DFT-HSE06 run on silicon carbodiimide nitride (Aea2, orthorhombic), K_{C} center (remark: this charge state isn't settled) finished: nearest-neighbour distance d_NN of K (neighbour: C), charge +3 = 2.90 angstrom, displacement of K from the lattice site in charge state +3 = 1.69 angstrom, nearest-neighbour distance d_NN of K (neighbour: N), charge +2 = 2.76 angstrom, displacement of K from the lattice site in charge state +2 = 1.37 angstrom, nearest-neighbour distance d_NN of K (neighbour: N), charge 0 = 2.48 angstrom, displacement of K from the lattice site in charge state 0 = 2.46 angstrom
TASK on r²SCAN+rVV10 geometries run on shorted wurtzite-Al0.67Sc0.33N (0001) capacitor with Pt(111) as the lower and Au(111) as the upper electrode, 8 cation planes thick, ordered alloy with zigzag chains of the rarer cation, fcc Pt and fcc Au strained to fit the film, abrupt single-domain model, polarized toward the top interface (remark: not checked against measurements) finished: out-of-plane electric field E_z inside the film (negative if antiparallel to P) = -2.3 MV/cm